DFT results

gas-phase ligand exchange between Rh(CH2CHCH2)3 and Zn(C2H5)2 to form Rh(CH2CHCH2)2(C2H5) and Zn(CH2CHCH2)(C2H5) was studied in ωB97X-D3(BJ), where its molar reaction entropy ΔrS at T = 298 K and p = 1 bar equals 19.2 J/(mol K) and its ZPE correction to ΔH_rxn equals -4.7 kJ mol⁻¹.
Within ωB97X-D3(BJ), Cl + Ga(C2H5)3 → HCl + Ga(CH3CH)(C2H5)2 (abstraction, gas phase) is found to have a molar reaction entropy ΔrS at T = 298 K and p = 1 bar of 32.4 J/(mol K) and a ZPE correction to ΔH_rxn of -15.6 kJ mol⁻¹.
the gas-phase protolysis TaBr3Cl2 + HCl → TaBr2Cl3 + HBr was studied in ωB97X-D3(BJ), where its molar reaction entropy ΔrS at T = 298 K and p = 1 bar equals 11.3 J/(mol K) and its ZPE correction to ΔH_rxn equals -0.6 kJ mol⁻¹.
the gas-phase reaction RuHCl(CO)3 + H2 → RuH2(CO)3 + HCl was studied in ωB97X-D3(BJ), where its molar reaction entropy ΔrS at T = 298 K and p = 1 bar equals 25.6 J/(mol K) and its ZPE correction to ΔH_rxn equals 6.1 kJ mol⁻¹.
Within ωB97X-D3(BJ), the gas-phase oxidative addition Rh(CH2CHCH2)(CO) + HF → RhH(CH2CHCH2)F(CO) is found to have a molar reaction entropy ΔrS at T = 298 K and p = 1 bar of -138.0 J/(mol K) and a ZPE correction to ΔH_rxn of 4.1 kJ mol⁻¹.
the gas-phase protolysis Sc(CH3O)Br2 + CH3OH → Sc(CH3O)2Br + HBr was studied in ωB97X-D3(BJ), where its molar reaction entropy ΔrS at T = 298 K and p = 1 bar equals -8.4 J/(mol K) and its ZPE correction to ΔH_rxn equals -12.6 kJ mol⁻¹.
the gas-phase reaction Hf(CH3O)(MeCp)2(CH3) + Si(O)(OSiH3)2 → Hf(OSi(OCH3)(OSiH3)2)(MeCp)2(CH3) (second reactant: a molecular model of a silanone, which is an Si=O; surface modeled: silica) was studied in ωB97X-D3(BJ), where its molar reaction entropy ΔrS at T = 298 K and p = 1 bar equals -205.1 J/(mol K) and its ZPE correction to ΔH_rxn equals 9.1 kJ mol⁻¹.
Within ωB97X-D3(BJ), the gas-phase protolysis Pt(CH3)2(cod) + HBr → Pt(CH3)(cod)Br + CH4 (cod: 1,5-cyclooctadiene) is found to have a molar reaction entropy ΔrS at T = 298 K and p = 1 bar of -3.4 J/(mol K) and a ZPE correction to ΔH_rxn of 9.7 kJ mol⁻¹.
the gas-phase ligand-exchange reaction Sc(N(CH3)2)3 + SiH2Cl2 → Sc(N(CH3)2)2Cl + SiH2ClN(CH3)2 was studied in ωB97X-D3(BJ), where its molar reaction entropy ΔrS at T = 298 K and p = 1 bar equals 10.8 J/(mol K) and its ZPE correction to ΔH_rxn equals 5.1 kJ mol⁻¹.
the gas-phase silylation Pt(CH3)2(CO)2 + Si2H6 → Pt(SiH3)(CH3)(CO)2 + SiH3CH3 was studied in ωB97X-D3(BJ), where its molar reaction entropy ΔrS at T = 298 K and p = 1 bar equals -4.1 J/(mol K) and its ZPE correction to ΔH_rxn equals 1.7 kJ mol⁻¹.
Within ωB97X-D3(BJ), the gas-phase reaction Sn(CH3)F3 + HF → SnF4 + CH4 is found to have a molar reaction entropy ΔrS at T = 298 K and p = 1 bar of -21.2 J/(mol K) and a ZPE correction to ΔH_rxn of 3.3 kJ mol⁻¹.
the vapor-phase conversion of Al(C2H5)3 and CF3 into Al(CH3CH)(C2H5)2 and CHF3 by an abstraction mechanism was studied in ωB97X-D3(BJ), where its molar reaction entropy ΔrS at T = 298 K and p = 1 bar equals 5.0 J/(mol K) and its ZPE correction to ΔH_rxn equals 1.8 kJ mol⁻¹.
Within ωB97X-D3(BJ), the gas-phase reaction MoH2Cp2 + SiF(OSiH3)3 → MoH2CpF + Si(OSiH3)3(cyclo[CHCHCHCHCH]) (second reactant: a molecular model of a fluoride; surface modeled: silica) is found to have a molar reaction entropy ΔrS at T = 298 K and p = 1 bar of 25.0 J/(mol K) and a ZPE correction to ΔH_rxn of -6.0 kJ mol⁻¹.
Within ωB97X-D3(BJ), CrO2Cl2(g) + CH3CH(CH3)OH(g) → CrO2(CH3CH(CH3)O)Cl(g) + HCl(g) is found to have a molar reaction entropy ΔrS at T = 298 K and p = 1 bar of -31.3 J/(mol K) and a ZPE correction to ΔH_rxn of -9.8 kJ mol⁻¹.
Within ωB97X-D3(BJ), the gas-phase reaction Si(CH3)2(OH)2 + H2O → Si(CH3)(OH)3 + CH4 is found to have a molar reaction entropy ΔrS at T = 298 K and p = 1 bar of -0.8 J/(mol K) and a ZPE correction to ΔH_rxn of 1.8 kJ mol⁻¹.
Within ωB97X-D3(BJ), the gas-phase oxidative addition WCp2 + HBr → WHCp2Br is found to have a molar reaction entropy ΔrS at T = 298 K and p = 1 bar of -162.6 J/(mol K) and a ZPE correction to ΔH_rxn of 19.0 kJ mol⁻¹.
the bimolecular gas-phase addition [Nb((CH3)3CN)(N(CH3)2)3] + N2H4 → [Nb((CH3)3CNH)(N(CH3)2)3(NH2NH)] was studied in ωB97X-D3(BJ), where its molar reaction entropy ΔrS at T = 298 K and p = 1 bar equals -198.4 J/(mol K) and its ZPE correction to ΔH_rxn equals 8.9 kJ mol⁻¹.
Within ωB97X-D3(BJ), the gas-phase reaction Nb(N(CH3)2)5 + N2H4 → Nb(N(CH3)2)4(NH2NH) + HN(CH3)2 is found to have a molar reaction entropy ΔrS at T = 298 K and p = 1 bar of 12.1 J/(mol K) and a ZPE correction to ΔH_rxn of 0.5 kJ mol⁻¹.
the gas-phase silylation PtCl2(CO)2 + SiHCl3 → Pt(SiCl3)Cl(CO)2 + HCl was studied in ωB97X-D3(BJ), where its molar reaction entropy ΔrS at T = 298 K and p = 1 bar equals -21.7 J/(mol K) and its ZPE correction to ΔH_rxn equals -6.9 kJ mol⁻¹.
Within ωB97X-D3(BJ), the gas-phase reaction of Co(CO)3 with HBr giving the oxidative-addition product CoHBr(CO)3 (remark: the path may end in a higher isomer of the product) is found to have a molar reaction entropy ΔrS at T = 298 K and p = 1 bar of -132.5 J/(mol K) and a ZPE correction to ΔH_rxn of 7.4 kJ mol⁻¹.
the gas-phase insertion MoHCp(CO)3 + SiF2 → Mo(SiHF2)Cp(CO)3 was studied in ωB97X-D3(BJ), where its molar reaction entropy ΔrS at T = 298 K and p = 1 bar equals -183.3 J/(mol K) and its ZPE correction to ΔH_rxn equals 12.1 kJ mol⁻¹.
Within ωB97X-D3(BJ), gas-phase ligand exchange between SiF2(CH2CH3)2 and Zn(C2H5)2 to form SiF(CH2CH3)3 and Zn(C2H5)F is found to have a molar reaction entropy ΔrS at T = 298 K and p = 1 bar of -10.9 J/(mol K) and a ZPE correction to ΔH_rxn of 1.8 kJ mol⁻¹.
Within ωB97X-D3(BJ), the gas-phase protolysis SiF3OCH3 + CH3OH → SiF2(OCH3)2 + HF is found to have a molar reaction entropy ΔrS at T = 298 K and p = 1 bar of -14.0 J/(mol K) and a ZPE correction to ΔH_rxn of -5.7 kJ mol⁻¹.
the gas-phase protolysis Ti(NH2)3Cl + NH3 → Ti(NH2)4 + HCl was studied in ωB97X-D3(BJ), where its molar reaction entropy ΔrS at T = 298 K and p = 1 bar equals 3.7 J/(mol K) and its ZPE correction to ΔH_rxn equals -12.9 kJ mol⁻¹.